Simulation summary

Within BEEF-vdW on rescaled rev-vdW-DF2 geometries, a substitutional Al atom in the top layer of Rh(110) (remark: the same calculation in rev-vdW-DF2 missed its lab check on pure metals) is found to have a substitution energy (Al taken from solid Al, Rh returned to solid Rh) of -2.15 eV.

Within r2SCAN+rVV10 on rescaled rev-vdW-DF2 geometries, the Br_Al defect 5.5 Å beneath the Al-terminated (110) surface of γ-TiAl (Miller indices refer to the four-atom cell) (remark: the same calculation in rev-vdW-DF2 missed its lab check on pure metals; the slab may have a lower magnetic state) is found to have a substitution energy (Br taken from gaseous HBr minus ½ H2, Al returned to solid Al) of 2.80 eV.

W-for-Ta substitution in amorphous TaB2 (mean of the per-site values) was studied in PBEsol on r2SCAN geometries (remark: not checked against measurements; a learned potential made the glass), where its substitution energy (against bulk W and bulk Ta) equals 1.07 eV.

Within RPBE on rescaled rev-vdW-DF2 geometries, a single Ru dopant replacing a host atom 4.5 Å under the Ti(0001) surface (remark: the same calculation in rev-vdW-DF2 missed its lab check on pure metals; magnetic, but relaxed without spin) is found to have a substitution energy (Ru taken from solid Ru, Ti returned to solid Ti) of -0.44 eV.

substitutional B at the Zr site 4.3 Å below the Si-terminated ZrSi2(021) surface (axes c < a < b, B relaxes off the site) was studied in rev-vdW-DF2 (remark: this method missed its lab check on pure metals; metastable, as a structure with a displaced host atom lies lower), where its substitution energy (B taken from gaseous BH3 minus 3/2 H2, Zr returned to solid Zr) equals 4.02 eV.

Within rev-vdW-DF2, N in place of one Si atom in the top plane of the Si-terminated IrSi(011) surface (axes b < a < c) (remark: this method missed its lab check on pure metals) is found to have a substitution energy (N taken from gaseous NH3 minus 3/2 H2, Si returned to solid Si) of 3.62 eV and a segregation energy (from the like site 4.5 Å deep, negative if this site is favored) of -1.47 eV.

a single Hf dopant replacing a host atom 5.4 Å under the Cu(100) surface was studied in RPBE on rescaled rev-vdW-DF2 geometries (remark: the same calculation in rev-vdW-DF2 missed its lab check on pure metals), where its substitution energy (Hf taken from solid Hf, Cu returned to solid Cu) equals 0.15 eV.

Within RPBE on rescaled rev-vdW-DF2 geometries, Hf in place of one Ta atom 3.3 Å below the Si-terminated TaSi2(10-12) surface (remark: the same calculation in rev-vdW-DF2 missed its lab check on pure metals) is found to have a substitution energy (Hf taken from solid Hf, Ta returned to solid Ta) of 0.00 eV and a segregation energy (from the like site 4.2 Å deep, negative if this site is favored) of -0.07 eV.

Within BEEF-vdW on rescaled rev-vdW-DF2 geometries, Pt in place of one Si atom in the top plane of the Ni/Si-terminated NiSi(111) surface (axes b < a < c, Pt relaxes off the site) (remark: the same calculation in rev-vdW-DF2 missed its lab check on pure metals; a host atom moved far off its site; metastable, as a structure with a displaced host atom lies lower) is found to have a substitution energy (Pt taken from solid Pt, Si returned to solid Si) of 0.35 eV and a segregation energy (from the like site 4.9 Å deep, negative if this site is favored) of -0.87 eV.

Within r2SCAN+rVV10 on rescaled rev-vdW-DF2 geometries, a single B dopant replacing a host atom 1.5 Å under the W(100) surface (structural relaxation displaces boron from the site) (remark: the same calculation in rev-vdW-DF2 missed its lab check on pure metals) is found to have a substitution energy (B taken from gaseous BH3 minus 3/2 H2, W returned to solid W) of -0.28 eV and a segregation energy (from the like site 4.6 Å deep, negative if this site is favored) of -2.51 eV.

substitutional Si on the Ta site 0.9 Å below the N-terminated ε-TaN(10-11) surface was studied in rev-vdW-DF2 (remark: this method missed its lab check on pure metals), where its substitution energy (Si taken from solid Si, Ta returned to solid Ta) equals 1.73 eV and its segregation energy (from the like site 3.3 Å deep, negative if this site is favored) equals -0.87 eV.

Within r2SCAN+rVV10 on rescaled rev-vdW-DF2 geometries, substitutional W on one Si site 1.9 Å below the Si-terminated NbSi2(10-12) surface (remark: the same calculation in rev-vdW-DF2 missed its lab check on pure metals) is found to have a substitution energy (W taken from solid W, Si returned to solid Si) of 2.20 eV and a segregation energy (from the like site 4.1 Å deep, negative if this site is favored) of -0.33 eV.

Within r2SCAN+rVV10 on rescaled rev-vdW-DF2 geometries, Co(0001) (FM state) with P on one Co site 1.9 Å deep (remark: the same calculation in rev-vdW-DF2 missed its lab check on pure metals) is found to have a substitution energy (P taken from gaseous PH3 minus 3/2 H2, Co returned to ferromagnetic solid Co) of -0.36 eV and a segregation energy (from the like site 4.0 Å deep, negative if this site is favored) of 0.24 eV.

Zn in place of one Al atom 1.1 Å below the Al-terminated Al3Ta(110) surface was studied in RPBE on rescaled rev-vdW-DF2 geometries (remark: the same calculation in rev-vdW-DF2 missed its lab check on pure metals), where its substitution energy (Zn taken from solid Zn, Al returned to solid Al) equals 0.46 eV and its segregation energy (from the like site 4.0 Å deep, negative if this site is favored) equals 0.11 eV.

Within r2SCAN+rVV10 on rescaled rev-vdW-DF2 geometries, C in place of one Si atom 4.4 Å below the Si-terminated C54-TiSi2(111) surface (axes a < b < c, C relaxes off the site) (remark: the same calculation in rev-vdW-DF2 missed its lab check on pure metals; the clean surface is partly reconstructed) is found to have a substitution energy (C taken from gaseous CH4 minus 2 H2, Si returned to solid Si) of 4.02 eV.

Within r2SCAN+rVV10 on rescaled rev-vdW-DF2 geometries, boron incorporated substitutionally at one site in the highest atomic plane of the stepped iridium (211) surface (structural relaxation displaces boron from the site) (remark: the same calculation in rev-vdW-DF2 missed its lab check on pure metals) is found to have a substitution energy (B taken from gaseous BH3 minus 3/2 H2, Ir returned to solid Ir) of -1.53 eV and a segregation energy (from the like site 4.6 Å deep, negative if this site is favored) of -2.16 eV.

Ag in place of one Mo atom 0.6 Å below the Si-terminated Mo3Si(110) surface was studied in rev-vdW-DF2 (remark: this method missed its lab check on pure metals), where its substitution energy (Ag taken from solid Ag, Mo returned to solid Mo) equals 0.77 eV and its segregation energy (from the like site 4.1 Å deep, negative if this site is favored) equals -1.96 eV.

a substitutional Ga atom in the top layer of Ta(110) was studied in BEEF-vdW on rescaled rev-vdW-DF2 geometries (remark: the same calculation in rev-vdW-DF2 missed its lab check on pure metals), where its substitution energy (Ga taken from gaseous GaH3 minus 3/2 H2, Ta returned to solid Ta) equals -2.31 eV and its segregation energy (from the like site 4.6 Å deep, negative if this site is favored) equals -0.77 eV.

a single Mo dopant replacing a host atom 2.3 Å under the Ru(10-11) surface was studied in BEEF-vdW on rescaled rev-vdW-DF2 geometries (remark: the same calculation in rev-vdW-DF2 missed its lab check on pure metals), where its substitution energy (Mo taken from solid Mo, Ru returned to solid Ru) equals -0.52 eV and its segregation energy (from the like site 4.4 Å deep, negative if this site is favored) equals -0.24 eV.

Ti in place of one Al atom 4.4 Å below the Al/Ir-terminated IrAl(110) surface was studied in BEEF-vdW on rescaled rev-vdW-DF2 geometries (remark: the same calculation in rev-vdW-DF2 missed its lab check on pure metals), where its substitution energy (Ti taken from solid Ti, Al returned to solid Al) equals 0.05 eV.

Sn replacing one Ni atom at a depth of 4.4 Å in Ni-terminated δ-Ni2Si(100) (lattice parameters b < a < c) was studied in rev-vdW-DF2 (remark: this method missed its lab check on pure metals; the clean slab may be magnetic), where its substitution energy (Sn taken from solid α-Sn, Ni returned to ferromagnetic solid Ni) equals 3.05 eV.

the RhAl(110) slab with one As atom substituted at the Al site 4.3 Å below its Al/Rh-terminated surface was studied in BEEF-vdW on rescaled rev-vdW-DF2 geometries (remark: the same calculation in rev-vdW-DF2 missed its lab check on pure metals), where its substitution energy (As taken from gaseous AsH3 minus 3/2 H2, Al returned to solid Al) equals 1.93 eV.

substitutional C at the Si site 3.0 Å below the Co/Si-terminated CoSi(100) surface (structural relaxation displaces carbon from the site) was studied in RPBE on rescaled rev-vdW-DF2 geometries (remark: the same calculation in rev-vdW-DF2 missed its lab check on pure metals; the clean slab may be magnetic), where its substitution energy (C taken from gaseous CH4 minus 2 H2, Si returned to solid Si) equals 5.04 eV.

Within RPBE on rescaled rev-vdW-DF2 geometries, a substitutional As atom in the top layer of Mo(100) (remark: the same calculation in rev-vdW-DF2 missed its lab check on pure metals; run without spin, though it may be magnetic; metastable, as the impurity lies lower away from the site) is found to have a substitution energy (As taken from gaseous AsH3 minus 3/2 H2, Mo returned to solid Mo) of -2.29 eV and a segregation energy (from the like site 4.6 Å deep, negative if this site is favored) of -2.75 eV.